Calculated properties

Crystal	Space group	Case	Method	Remark	Result
silicon (Si)	Fd-3m, #227	Mn dopant on the Si lattice site at the Shockley partial with 90° between its line and Burgers vector, Burgers vector 1/6⟨112⟩, line along ⟨110⟩, glide plane (111), core structure: glide set, with the double-period reconstruction, one defect per 15.4 Å of line	r2SCAN	this method missed its lab check	binding energy to the dislocation (positive = attractive) at a Fermi level 0.07 eV above the VBM 0.87 eV; binding energy to the dislocation (positive = attractive) at a Fermi level 0.59 eV above the VBM 1.17 eV
tantalum (Ta)	Im-3m, #229	Nb_Ta at the 1/2⟨111⟩ edge dislocation, 1/2⟨111⟩(110) slip system, dislocation line along ⟨112⟩, one defect every 8.0 Å along the dislocation	PBEsol	the same calculation in r2SCAN missed its lab check	defect–dislocation interaction energy, with attraction counted as positive 0.06 eV
zinc oxide (ZnO)	P63mc, #186	Al substituting for Zn at a c-type threading screw dislocation (TSD), b = [0001], line direction [0001], lowest-energy core found, one defect every 10.4 Å along the line	HSE06 on r2SCAN geometries	the same calculation in r2SCAN missed its lab check in Si	defect–dislocation binding energy for q = +1, positive for attraction 0.30 eV
tungsten (W)	Im-3m, #229	S occupying an interstitial site at a ⟨100⟩ dislocation of edge character, b = ⟨100⟩, ξ ∥ ⟨011⟩, (011) glide plane, defect repeated periodically every 8.9 Å along the line	r2SCAN on PBEsol geometries	this method missed its lab check	defect–dislocation interaction energy, with attraction counted as positive 8.03 eV
silicon carbide (SiC)	F-43m, #216	S substituting for C at the Si core of a 90° Shockley partial, Burgers vector 1/6⟨112⟩, line along ⟨110⟩, glide plane (111), core structure: glide set, with the double-period reconstruction, one defect per 12.3 Å of line	HSE06 on r2SCAN geometries	the same calculation in r2SCAN missed its lab check in Si	binding energy to the dislocation (positive = attractive) at a Fermi level 0.64 eV above the VBM 1.21 eV; binding energy to the dislocation (positive = attractive) at a Fermi level 2.23 eV above the VBM 1.22 eV
gallium nitride (GaN)	P63mc, #186	nitrogen interstitial at a perfect basal screw dislocation with b = 1/3⟨11-20⟩, Burgers vector 1/3⟨11-20⟩, line along ⟨11-20⟩, core structure: shuffle set, in the middle of a six-membered ring, one defect per 12.7 Å of line	dielectric-dependent r2SCAN hybrid on r2SCAN geometries	the same calculation in r2SCAN missed its lab check in Si	E_b to the dislocation (E_b > 0 attractive), E_F at midgap, q_core = 0, q_bulk = +1 2.57 eV
InP	F-43m	interstitial F at the In core of the 90° Shockley partial, Burgers vector 1/6⟨112⟩, line along ⟨110⟩, glide plane (111), core structure: glide set, with the double-period reconstruction, one defect per 16.7 Å of line	r2SCAN	this method missed its lab check in Si; includes the potential of a charged line, which depends on the cell	E_b to the dislocation, attraction positive, E_F − E_VBM = 64% of E_g, q = +1 at the core and -1 in the bulk 1.25 eV; defect–dislocation binding energy for q = +1, positive for attraction 2.58 eV
aluminum nitride (AlN)	P63mc, #186	Al-site Cr at an a-type TED, Burgers vector 1/3⟨11-20⟩, line along [0001], glide plane (1-100), core structure: 4 ring, one defect per 10.0 Å of line	dielectric-dependent r2SCAN hybrid on r2SCAN geometries	the same calculation in r2SCAN missed its lab check in Si; the clean core has a lower form, which was corrected for	defect–dislocation binding energy for q = 0, positive for attraction 2.15 eV
BN	F-43m	N on B's site at the perfect screw dislocation, Burgers vector 1/2⟨110⟩, line along ⟨110⟩, lowest core structure found, one defect per 10.2 Å of line	HSE06 on r2SCAN geometries	the same calculation in r2SCAN missed its lab check in Si	binding energy to the dislocation (positive = attractive) at a Fermi level 1.71 eV above the VBM 3.11 eV; binding energy to the dislocation (positive = attractive) at a Fermi level 4.51 eV above the VBM 6.45 eV
aluminum arsenide (AlAs)	F-43m, #216	Mg_Al at the Al core of the 90° Shockley partial dislocation, Burgers vector 1/6⟨112⟩, line along ⟨110⟩, glide plane (111), core structure: glide set, with the double-period reconstruction, one defect per 16.1 Å of line	HSE06 on r2SCAN geometries	the same calculation in r2SCAN missed its lab check in Si; includes the potential of a charged line, which depends on the cell	binding energy to the dislocation (positive = attractive) at a Fermi level 0.94 eV above the VBM 1.03 eV; binding energy to the dislocation (positive = attractive) at a Fermi level 1.68 eV above the VBM 0.14 eV
gallium arsenide (GaAs)	F-43m, #216	Ga-site Au at a perfect (undissociated) screw dislocation, Burgers vector 1/2⟨110⟩, line along ⟨110⟩, core structure: glide set, reconstructed with a double period, one defect per 16.0 Å of line	HSE06 on r2SCAN geometries	the same calculation in r2SCAN missed its lab check in Si	E_b to the dislocation (E_b > 0 attractive), E_F at midgap, q_core = 0, q_bulk = -1 1.10 eV; defect–dislocation binding energy for q = 0, positive for attraction 1.42 eV; defect–dislocation binding energy for q = -1, positive for attraction 1.08 eV; defect–dislocation binding energy for q = -2, positive for attraction 0.67 eV
germanium (Ge)	Fd-3m, #227	Au substituting for Ge at the Lomer dislocation, Burgers vector 1/2⟨110⟩, line along ⟨110⟩, glide plane (001), core structure: 5/7 ring, one defect per 16.1 Å of line	HSE06 on r2SCAN geometries	the same calculation in r2SCAN missed its lab check in Si; may be much too strong, as the cell's other dislocations add to the shear; an electronic state is unsure; the crystal between the cell's cores is strongly sheared	binding energy to the dislocation (positive = attractive) at a Fermi level 0.05 eV above the VBM 0.83 eV; binding energy to the dislocation (positive = attractive) at a Fermi level 0.14 eV above the VBM 0.99 eV
boron arsenide (BAs)	F-43m, #216	Ge_B at the B core of the 30° Shockley partial dislocation, Burgers vector 1/6⟨112⟩, line along ⟨110⟩, glide plane (111), core structure: glide set, with its core atoms paired along the line, one defect per 13.5 Å of line	dielectric-dependent r2SCAN hybrid on r2SCAN geometries	the same calculation in r2SCAN missed its lab check in Si; includes the potential of a charged line, which depends on the cell	defect–dislocation binding energy for q = +1, positive for attraction 1.00 eV
zirconium (Zr)	P63/mmc, #194	Ag_Zr at an edge ⟨a⟩ dislocation with a prismatic glide plane, b = 1/3⟨11-20⟩, line direction [0001], slip plane (1-100), one defect per 10.2 Å of dislocation line	PBEsol	the same calculation in r2SCAN missed its lab check in other metals	defect–dislocation interaction energy, with attraction counted as positive 0.46 eV
boron phosphide (BP)	F-43m, #216	P-core 30° Shockley partial with P on the B site,, Burgers vector 1/6⟨112⟩, line along ⟨110⟩, glide plane (111), core structure: glide set, with its core atoms paired along the line, one defect per 12.8 Å of line	r2SCAN	this method missed its lab check in Si	E_b to the dislocation (E_b > 0 attractive), E_F at midgap, q_core = 0, q_bulk = +2 1.02 eV; defect–dislocation binding energy for q = +1, positive for attraction 0.87 eV; defect–dislocation binding energy for q = 0, positive for attraction 1.57 eV
zinc selenide (ZnSe)	F-43m, #216	As_Se at the Se core of the 30° Shockley partial dislocation, b = 1/6⟨112⟩, ξ ∥ ⟨110⟩, slip plane (111), lowest-energy core configuration found, one defect every 16.0 Å along the line	dielectric-dependent r2SCAN hybrid on r2SCAN geometries	the same calculation in r2SCAN missed its lab check in Si; includes the potential of a charged line, which depends on the cell	E_b to the dislocation (E_b > 0 attractive), E_F at midgap, q_core = +1, q_bulk = -1 0.97 eV